Relaxed structures from a DFT study of interstitial B at the 30° Shockley partial in Ge (Fd-3m)

They can include metastable forms and reference structures, such as a clean host or a free molecule. Learned potentials proposed many of the starting structures, and made any amorphous part.

The defect in the perfect supercell (BGe576, charge +1), relaxed in r2SCAN:
577
Lattice="20.8635 -19.6703 0 20.8635 19.6703 0 0 0 16.0607" pbc="T T T"
Ge 20.854 -17.23 0
Ge 23.176 -16.402 0
Ge 16.229 -13.935 0
Ge 23.179 -13.942 0
Ge 18.547 -13.116 0
Ge 25.498 -13.118 0
Ge 11.595 -10.654 0
Ge 18.546 -10.658 0
Ge 25.497 -10.66 0
Ge 13.912 -9.835 0
Ge 20.863 -9.838 0
Ge 27.816 -9.834 0
Ge 13.909 -7.377 0
Ge 20.855 -7.381 0
Ge 27.776 -7.375 -0.001
Ge 9.277 -6.555 0
Ge 16.226 -6.559 0
Ge 23.169 -6.558 0
Ge 30.08 -6.532 0
Ge 37.031 -4.243 0
Ge 9.274 -4.097 0
Ge 16.225 -4.101 0
Ge 23.173 -4.101 0
Ge 30.103 -4.076 -0.001
Ge 4.642 -3.272 0
Ge 11.591 -3.278 0
Ge 18.543 -3.284 0
Ge 25.488 -3.276 0
Ge 32.41 -3.233 0
Ge 39.386 -0.864 0
Ge 4.643 -0.812 0
Ge 11.592 -0.82 0
Ge 18.547 -0.827 0
Ge 25.494 -0.818 0
Ge 32.436 -0.781 -0.001
Ge 6.963 0.011 0
Ge 13.91 -0.003 0
Ge 20.864 -0.007 0
Ge 27.809 0.008 0
Ge 34.768 0 0
Ge 6.969 2.474 0
Ge 13.914 2.456 0
Ge 20.87 2.45 0
Ge 27.816 2.465 0
Ge 34.773 2.459 0
Ge 9.291 3.303 0
Ge 16.237 3.26 0
Ge 23.186 3.275 0
Ge 30.132 3.289 0
Ge 37.091 3.277 0
Ge 16.248 5.715 0
Ge 23.191 5.733 0
Ge 30.137 5.746 0
Ge 9.308 5.772 0
Ge 18.564 6.538 0
Ge 11.632 6.627 0
Ge 25.506 6.558 0
Ge 32.457 6.558 0
Ge 18.578 8.994 0
Ge 25.511 9.015 0
Ge 11.708 9.119 0
Ge 14.161 9.74 0.002
Ge 20.889 9.828 0
Ge 27.826 9.838 0
B 14.784 11.671 0
Ge 20.893 12.286 0
Ge 27.825 12.296 0
Ge 16.396 12.907 0.002
Ge 23.203 13.115 0
Ge 23.188 15.574 0
Ge 18.492 16.33 0
Ge 20.847 19.646 0
Ge 19.703 -16.398 2.007
Ge 19.704 -13.939 2.007
Ge 26.665 -13.931 2.005
Ge 15.07 -13.114 2.007
Ge 22.023 -13.118 2.007
Ge 15.07 -10.656 2.007
Ge 22.022 -10.66 2.007
Ge 28.99 -10.648 2.001
Ge 10.436 -9.834 2.008
Ge 17.387 -9.837 2.007
Ge 24.339 -9.838 2.007
Ge 10.434 -7.376 2.007
Ge 17.383 -7.379 2.007
Ge 24.322 -7.38 2.009
Ge 12.751 -6.557 2.007
Ge 19.699 -6.56 2.008
Ge 26.632 -6.552 2.013
Ge 5.798 -4.095 2.007
Ge 12.749 -4.099 2.007
Ge 19.701 -4.103 2.008
Ge 26.642 -4.095 2.01
Ge 8.116 -3.276 2.007
Ge 15.066 -3.281 2.007
Ge 22.017 -3.282 2.008
Ge 28.955 -3.265 2.015
Ge 35.927 -3.302 2.004
Ge 1.16 -0.821 2.006
Ge 8.116 -0.817 2.007
Ge 15.069 -0.822 2.007
Ge 22.021 -0.824 2.008
Ge 28.966 -0.807 2.01
Ge 35.928 -0.834 2.001
Ge 3.479 0.002 2.006
Ge 10.433 0.002 2.006
Ge 17.389 -0.01 2.008
Ge 24.337 0 2.008
Ge 31.279 0.022 2.013
Ge 38.246 -0.01 2.005
Ge 17.395 2.446 2.009
Ge 3.48 2.459 2.006
Ge 10.435 2.461 2.007
Ge 24.343 2.457 2.008
Ge 31.29 2.476 2.009
Ge 38.248 2.451 2.006
Ge 5.8 3.281 2.006
Ge 12.752 3.279 2.004
Ge 19.712 3.267 2.008
Ge 26.658 3.282 2.008
Ge 33.613 3.28 2.007
Ge 12.756 5.74 2.005
Ge 19.72 5.723 2.01
Ge 26.663 5.74 2.008
Ge 33.616 5.738 2.007
Ge 15.095 6.489 2.032
Ge 8.122 6.563 2.005
Ge 22.034 6.551 2.008
Ge 28.979 6.563 2.008
Ge 22.042 9.008 2.01
Ge 28.983 9.02 2.008
Ge 10.454 9.846 2.004
Ge 17.453 9.789 2.039
Ge 24.356 9.835 2.008
Ge 24.355 12.293 2.009
Ge 19.777 13.113 2.031
Ge 26.669 13.117 2.008
Ge 19.704 15.567 2.005
Ge 22.023 16.392 2.004
Ge 31.147 -7.372 2.053
Ge 33.558 -3.959 2.053
Ge 15.157 8.928 2.08
Ge 17.498 12.24 2.08
Ge 33.384 -6.394 2.225
Ge 20.865 -17.214 4.014
Ge 23.183 -16.393 4.014
Ge 16.229 -13.936 4.014
Ge 23.183 -13.936 4.014
Ge 18.547 -13.117 4.014
Ge 25.502 -13.115 4.014
Ge 11.596 -10.654 4.015
Ge 18.546 -10.658 4.015
Ge 25.502 -10.658 4.013
Ge 13.912 -9.836 4.015
Ge 20.863 -9.839 4.015
Ge 27.821 -9.834 4.014
Ge 13.909 -7.377 4.014
Ge 20.855 -7.381 4.015
Ge 27.76 -7.377 4.035
Ge 9.278 -6.555 4.015
Ge 16.224 -6.559 4.014
Ge 23.169 -6.559 4.017
Ge 9.274 -4.097 4.015
Ge 16.224 -4.1 4.015
Ge 23.173 -4.102 4.016
Ge 30.107 -4.079 4.028
Ge 37.092 -4.098 4.018
Ge 4.638 -3.276 4.014
Ge 11.591 -3.278 4.015
Ge 18.542 -3.284 4.015
Ge 25.487 -3.276 4.018
Ge 4.637 -0.818 4.014
Ge 11.591 -0.819 4.015
Ge 18.546 -0.827 4.016
Ge 25.494 -0.819 4.016
Ge 32.434 -0.766 4.035
Ge 39.409 -0.822 4.014
Ge 0.001 -0.002 4.014
Ge 6.956 0.002 4.014
Ge 13.909 -0.001 4.014
Ge 20.863 -0.006 4.015
Ge 27.809 0.008 4.018
Ge 34.771 -0.004 4.014
Ge 6.956 2.46 4.014
Ge 13.912 2.458 4.014
Ge 20.869 2.451 4.016
Ge 27.817 2.465 4.016
Ge 34.775 2.457 4.013
Ge 9.275 3.28 4.014
Ge 16.239 3.25 4.025
Ge 23.185 3.276 4.015
Ge 30.132 3.289 4.018
Ge 37.092 3.275 4.014
Ge 9.275 5.738 4.014
Ge 16.255 5.701 4.039
Ge 23.191 5.733 4.016
Ge 30.138 5.746 4.016
Ge 18.569 6.529 4.027
Ge 11.595 6.555 4.014
Ge 25.506 6.559 4.015
Ge 32.458 6.558 4.015
Ge 11.593 9.014 4.018
Ge 18.595 8.982 4.043
Ge 25.511 9.016 4.016
Ge 13.914 9.818 4.008
Ge 20.899 9.825 4.027
Ge 27.825 9.84 4.015
Ge 13.925 12.283 4.006
Ge 20.906 12.282 4.038
Ge 27.825 12.297 4.016
Ge 16.246 13.116 4.008
Ge 23.212 13.114 4.025
Ge 23.183 15.572 4.015
Ge 18.549 16.39 4.014
Ge 30.056 -6.538 4.07
Ge 32.408 -3.21 4.07
Ge 19.706 -16.394 6.022
Ge 19.706 -13.936 6.022
Ge 26.66 -13.934 6.022
Ge 15.071 -13.115 6.022
Ge 22.024 -13.116 6.022
Ge 15.07 -10.656 6.022
Ge 22.023 -10.659 6.022
Ge 28.977 -10.656 6.023
Ge 10.439 -9.834 6.022
Ge 17.387 -9.838 6.022
Ge 24.34 -9.838 6.022
Ge 10.437 -7.375 6.022
Ge 17.38 -7.38 6.021
Ge 24.315 -7.38 6.031
Ge 31.289 -7.377 6.025
Ge 12.752 -6.556 6.022
Ge 19.695 -6.562 6.021
Ge 26.623 -6.552 6.041
Ge 33.612 -6.556 6.016
Ge 5.797 -4.096 6.022
Ge 12.749 -4.098 6.022
Ge 19.699 -4.105 6.021
Ge 26.641 -4.094 6.028
Ge 33.611 -4.092 6.025
Ge 8.115 -3.276 6.022
Ge 15.066 -3.28 6.022
Ge 22.014 -3.283 6.021
Ge 28.954 -3.264 6.034
Ge 35.931 -3.278 6.025
Ge 1.16 -0.82 6.022
Ge 8.114 -0.818 6.022
Ge 15.068 -0.822 6.022
Ge 22.02 -0.826 6.021
Ge 28.965 -0.807 6.028
Ge 35.932 -0.819 6.023
Ge 3.478 0 6.022
Ge 10.432 0.001 6.022
Ge 17.389 -0.014 6.027
Ge 24.335 0.001 6.021
Ge 31.277 0.03 6.041
Ge 38.251 -0.001 6.022
Ge 17.396 2.441 6.031
Ge 3.478 2.458 6.022
Ge 10.433 2.459 6.022
Ge 24.343 2.457 6.021
Ge 31.289 2.482 6.03
Ge 38.251 2.457 6.022
Ge 5.797 3.278 6.022
Ge 12.752 3.277 6.022
Ge 19.713 3.263 6.028
Ge 26.658 3.284 6.022
Ge 33.614 3.279 6.022
Ge 12.755 5.735 6.023
Ge 19.724 5.718 6.033
Ge 26.665 5.741 6.021
Ge 33.617 5.738 6.022
Ge 22.037 6.549 6.027
Ge 8.115 6.556 6.022
Ge 15.075 6.55 6.022
Ge 28.98 6.567 6.021
Ge 15.081 9.012 6.023
Ge 22.048 9.006 6.033
Ge 28.985 9.022 6.021
Ge 10.432 9.835 6.025
Ge 17.402 9.825 6.021
Ge 24.36 9.835 6.028
Ge 17.394 12.284 6.023
Ge 24.361 12.293 6.031
Ge 19.713 13.111 6.023
Ge 26.673 13.117 6.027
Ge 19.708 15.569 6.023
Ge 22.025 16.392 6.022
Ge 20.865 -17.213 8.03
Ge 23.183 -16.393 8.03
Ge 16.229 -13.935 8.03
Ge 23.183 -13.935 8.03
Ge 18.547 -13.116 8.03
Ge 25.501 -13.115 8.03
Ge 11.596 -10.654 8.03
Ge 18.546 -10.658 8.03
Ge 25.498 -10.657 8.03
Ge 13.913 -9.836 8.03
Ge 20.864 -9.839 8.03
Ge 27.816 -9.835 8.03
Ge 13.909 -7.377 8.03
Ge 20.845 -7.382 8.03
Ge 27.809 -7.377 8.029
Ge 9.283 -6.554 8.03
Ge 16.224 -6.559 8.03
Ge 23.154 -6.558 8.03
Ge 30.129 -6.551 8.029
Ge 9.274 -4.096 8.03
Ge 16.224 -4.101 8.03
Ge 23.167 -4.101 8.03
Ge 30.126 -4.093 8.03
Ge 37.094 -4.103 8.03
Ge 4.638 -3.277 8.03
Ge 11.591 -3.277 8.03
Ge 18.543 -3.289 8.03
Ge 25.48 -3.272 8.03
Ge 32.445 -3.274 8.029
Ge 4.637 -0.819 8.03
Ge 11.591 -0.819 8.03
Ge 18.549 -0.834 8.03
Ge 25.49 -0.815 8.03
Ge 32.451 -0.812 8.03
Ge 39.41 -0.821 8.03
Ge 0.001 -0.001 8.03
Ge 6.955 0.001 8.03
Ge 13.909 -0.001 8.03
Ge 20.865 -0.012 8.03
Ge 27.804 0.013 8.03
Ge 34.771 0.001 8.03
Ge 20.874 2.443 8.03
Ge 6.955 2.459 8.03
Ge 13.912 2.457 8.03
Ge 27.814 2.47 8.03
Ge 34.773 2.46 8.03
Ge 9.274 3.278 8.03
Ge 16.231 3.272 8.03
Ge 23.188 3.273 8.03
Ge 30.127 3.303 8.03
Ge 37.092 3.277 8.03
Ge 9.275 5.736 8.03
Ge 16.236 5.733 8.03
Ge 23.197 5.729 8.03
Ge 30.136 5.755 8.03
Ge 18.555 6.548 8.03
Ge 11.594 6.555 8.03
Ge 25.51 6.557 8.03
Ge 32.458 6.558 8.03
Ge 11.597 9.014 8.03
Ge 18.559 9.007 8.03
Ge 25.519 9.014 8.03
Ge 13.915 9.833 8.03
Ge 20.876 9.831 8.03
Ge 27.832 9.84 8.03
Ge 13.91 12.293 8.028
Ge 20.871 12.289 8.03
Ge 27.832 12.297 8.03
Ge 16.231 13.109 8.03
Ge 23.189 13.114 8.03
Ge 23.184 15.572 8.03
Ge 18.548 16.39 8.03
Ge 19.706 -16.394 10.038
Ge 19.706 -13.936 10.038
Ge 26.66 -13.934 10.038
Ge 15.071 -13.115 10.038
Ge 22.024 -13.116 10.038
Ge 15.07 -10.656 10.038
Ge 22.023 -10.659 10.039
Ge 28.977 -10.656 10.037
Ge 10.439 -9.834 10.039
Ge 17.387 -9.838 10.038
Ge 24.34 -9.838 10.038
Ge 10.437 -7.376 10.039
Ge 17.38 -7.379 10.039
Ge 24.315 -7.38 10.029
Ge 31.289 -7.377 10.033
Ge 12.752 -6.557 10.039
Ge 19.695 -6.562 10.04
Ge 26.623 -6.552 10.018
Ge 33.612 -6.556 10.039
Ge 5.797 -4.096 10.038
Ge 12.749 -4.098 10.038
Ge 19.699 -4.105 10.039
Ge 26.64 -4.094 10.031
Ge 33.611 -4.092 10.033
Ge 8.115 -3.276 10.038
Ge 15.066 -3.28 10.038
Ge 22.014 -3.282 10.039
Ge 28.954 -3.264 10.025
Ge 35.931 -3.278 10.035
Ge 1.16 -0.82 10.038
Ge 8.114 -0.818 10.038
Ge 15.068 -0.822 10.038
Ge 22.021 -0.826 10.039
Ge 28.965 -0.806 10.031
Ge 35.932 -0.819 10.037
Ge 3.478 0 10.038
Ge 10.432 0.001 10.038
Ge 17.389 -0.013 10.034
Ge 24.335 0.001 10.039
Ge 31.277 0.031 10.018
Ge 38.251 -0.001 10.038
Ge 17.396 2.442 10.029
Ge 3.478 2.458 10.038
Ge 10.433 2.459 10.038
Ge 24.343 2.457 10.039
Ge 31.289 2.483 10.029
Ge 38.251 2.457 10.038
Ge 5.797 3.278 10.038
Ge 12.752 3.277 10.038
Ge 19.713 3.263 10.033
Ge 26.658 3.284 10.039
Ge 33.614 3.279 10.038
Ge 12.755 5.735 10.037
Ge 19.724 5.719 10.027
Ge 26.665 5.74 10.039
Ge 33.617 5.738 10.039
Ge 22.037 6.549 10.033
Ge 8.115 6.556 10.038
Ge 15.075 6.551 10.038
Ge 28.98 6.566 10.04
Ge 15.081 9.013 10.038
Ge 22.048 9.006 10.027
Ge 28.984 9.022 10.04
Ge 10.432 9.835 10.035
Ge 17.401 9.825 10.038
Ge 24.36 9.835 10.033
Ge 17.393 12.284 10.038
Ge 24.36 12.293 10.03
Ge 19.713 13.111 10.038
Ge 26.672 13.117 10.034
Ge 19.707 15.569 10.037
Ge 22.025 16.392 10.038
Ge 20.864 -17.214 12.046
Ge 23.183 -16.393 12.046
Ge 16.229 -13.936 12.046
Ge 23.183 -13.936 12.046
Ge 18.547 -13.117 12.046
Ge 25.502 -13.115 12.046
Ge 11.596 -10.654 12.046
Ge 18.546 -10.658 12.046
Ge 25.502 -10.658 12.047
Ge 13.912 -9.836 12.046
Ge 20.863 -9.839 12.046
Ge 27.821 -9.834 12.046
Ge 13.909 -7.377 12.046
Ge 20.855 -7.382 12.045
Ge 27.759 -7.377 12.024
Ge 9.278 -6.555 12.045
Ge 16.224 -6.559 12.046
Ge 23.169 -6.559 12.043
Ge 30.054 -6.538 11.988
Ge 9.274 -4.097 12.046
Ge 16.224 -4.1 12.046
Ge 23.173 -4.102 12.045
Ge 30.107 -4.079 12.031
Ge 37.092 -4.098 12.042
Ge 4.638 -3.276 12.046
Ge 11.591 -3.278 12.046
Ge 18.542 -3.284 12.046
Ge 25.487 -3.276 12.042
Ge 32.408 -3.209 11.988
Ge 4.637 -0.818 12.046
Ge 11.591 -0.819 12.046
Ge 18.546 -0.827 12.045
Ge 25.494 -0.818 12.044
Ge 32.434 -0.765 12.024
Ge 39.409 -0.822 12.046
Ge 0.001 -0.002 12.046
Ge 6.956 0.002 12.046
Ge 13.909 -0.001 12.046
Ge 20.863 -0.006 12.045
Ge 27.809 0.008 12.042
Ge 34.771 -0.004 12.046
Ge 6.956 2.46 12.046
Ge 13.912 2.458 12.046
Ge 20.869 2.451 12.044
Ge 27.817 2.465 12.044
Ge 34.775 2.457 12.047
Ge 9.275 3.28 12.046
Ge 16.239 3.251 12.036
Ge 23.185 3.276 12.045
Ge 30.132 3.289 12.042
Ge 37.092 3.275 12.046
Ge 9.275 5.738 12.046
Ge 16.254 5.703 12.022
Ge 23.191 5.733 12.044
Ge 30.138 5.746 12.045
Ge 18.569 6.529 12.033
Ge 11.595 6.555 12.046
Ge 25.506 6.559 12.045
Ge 32.458 6.558 12.046
Ge 11.592 9.014 12.042
Ge 18.595 8.982 12.016
Ge 25.511 9.016 12.044
Ge 20.899 9.825 12.033
Ge 27.825 9.84 12.046
Ge 13.923 12.284 12.048
Ge 20.904 12.282 12.023
Ge 27.825 12.297 12.045
Ge 23.211 13.114 12.036
Ge 23.183 15.572 12.046
Ge 18.548 16.389 12.046
Ge 13.914 9.819 12.053
Ge 16.244 13.116 12.053
Ge 33.377 -6.389 13.823
Ge 31.143 -7.372 14.006
Ge 26.632 -6.552 14.047
Ge 33.557 -3.956 14.006
Ge 28.955 -3.265 14.045
Ge 31.279 0.022 14.046
Ge 15.094 6.491 14.03
Ge 15.157 8.931 13.981
Ge 17.454 9.789 14.021
Ge 17.494 12.24 13.982
Ge 19.775 13.113 14.03
Ge 19.703 -16.398 14.054
Ge 19.704 -13.939 14.054
Ge 26.665 -13.931 14.055
Ge 15.07 -13.114 14.053
Ge 22.022 -13.118 14.053
Ge 15.07 -10.656 14.053
Ge 22.022 -10.66 14.054
Ge 28.99 -10.648 14.059
Ge 10.437 -9.834 14.053
Ge 17.387 -9.837 14.053
Ge 24.339 -9.838 14.053
Ge 10.434 -7.376 14.053
Ge 17.383 -7.379 14.053
Ge 24.322 -7.38 14.052
Ge 12.751 -6.557 14.053
Ge 19.699 -6.56 14.053
Ge 5.798 -4.095 14.053
Ge 12.749 -4.099 14.053
Ge 19.701 -4.103 14.053
Ge 26.642 -4.095 14.05
Ge 8.116 -3.276 14.053
Ge 15.066 -3.28 14.053
Ge 22.017 -3.282 14.052
Ge 35.927 -3.302 14.056
Ge 1.16 -0.821 14.054
Ge 8.116 -0.817 14.053
Ge 15.069 -0.822 14.053
Ge 22.021 -0.824 14.053
Ge 28.966 -0.808 14.05
Ge 35.928 -0.834 14.059
Ge 3.479 0.002 14.054
Ge 10.433 0.002 14.054
Ge 17.389 -0.01 14.053
Ge 24.337 0 14.052
Ge 38.246 -0.01 14.055
Ge 17.395 2.446 14.051
Ge 3.48 2.459 14.054
Ge 10.435 2.461 14.054
Ge 24.343 2.457 14.052
Ge 31.29 2.476 14.051
Ge 38.248 2.451 14.055
Ge 5.8 3.281 14.054
Ge 12.752 3.279 14.056
Ge 19.712 3.267 14.052
Ge 26.658 3.282 14.052
Ge 33.613 3.28 14.053
Ge 12.756 5.74 14.055
Ge 19.72 5.723 14.05
Ge 26.663 5.74 14.053
Ge 33.616 5.738 14.053
Ge 8.122 6.563 14.055
Ge 22.034 6.551 14.052
Ge 28.98 6.563 14.053
Ge 22.042 9.008 14.05
Ge 28.982 9.02 14.053
Ge 10.453 9.846 14.055
Ge 24.355 9.835 14.052
Ge 24.355 12.293 14.051
Ge 26.669 13.117 14.053
Ge 19.704 15.567 14.055
Ge 22.023 16.392 14.056
Ge 34.077 -6.885 16.051
